{"compound": "Cu3Se8", "space_group": "R-3", "method": "DFT-r2SCAN", "mean imaginary part of the interband dielectric function from 800 to 2500 nm": 16}
{"compound": "Zr8Ti", "space_group": "#139", "method": "DFT-r2SCAN", "mean imaginary part of the interband dielectric function from 800 to 2500 nm": 33}
{"compound": "RhCu3Al6", "space_group": "#58", "method": "DFT-r2SCAN", "mean imaginary part of the interband dielectric function from 800 to 2500 nm": 29}
{"compound": "SnMo6Se8", "space_group": "R-3", "method": "DFT-r2SCAN", "mean imaginary part of the interband dielectric function from 800 to 2500 nm": 7.4}
{"compound": "TaNbC", "space_group": "Pnma", "method": "DFT-r2SCAN", "mean imaginary part of the interband dielectric function from 800 to 2500 nm": 38}
{"compound": "PrIr4B4", "space_group": "P42/n", "method": "DFT-r2SCAN", "mean imaginary part of the interband dielectric function from 800 to 2500 nm": 25}
{"compound": "MgAg9Ga2", "space_group": "#123", "method": "DFT-r2SCAN", "mean imaginary part of the interband dielectric function from 800 to 2500 nm": 35}
{"compound": "NbTe3", "space_group": "#63", "method": "r2SCAN+rVV10", "mean imaginary part of the interband dielectric function from 800 to 2500 nm": 14}
{"compound": "Hf2NbZn", "space_group": "#123", "method": "DFT-r2SCAN", "mean imaginary part of the interband dielectric function from 800 to 2500 nm": 32}
{"compound": "Y3PtGe3", "space_group": "#12", "method": "DFT-r2SCAN", "mean imaginary part of the interband dielectric function from 800 to 2500 nm": 27}
{"compound": "LaMgAuGe2", "space_group": "#119", "method": "DFT-r2SCAN", "mean imaginary part of the interband dielectric function from 800 to 2500 nm": 22}
{"compound": "Zr2Rh2Sn", "space_group": "#127", "method": "DFT-r2SCAN", "mean imaginary part of the interband dielectric function from 800 to 2500 nm": 48}